Calculated properties

formula; space group; system; theory; cell volume per atom [A^3/atom]
HgGeBi2; I-42d; +1.6% uniaxial strain along [110]; r2SCAN; 35
orthorhombic ordered Mg0.25Cd0.75Se0.75Te0.25; Amm2; -; HSE06; 30
Cd5ZnS4Te2; P3m1; -; Stillinger-Weber (force field); 26
orthorhombic ordered GaP0.25As0.25Sb0.5; Amm2; -; PBEsol; 25